Simulation summary

Ca4CTeI2 [C2/m] / DFT-PBE / orientationally averaged effective hole mass (harmonic average): 1.895 m₀ / Hill-averaged shear modulus G_H: 17.71 GPa / isotropic Young's modulus in the Voigt–Reuss–Hill (VRH) scheme: 43.48 GPa / ν_VRH: 0.227 / polycrystalline longitudinal sound velocity: 3.627 km/s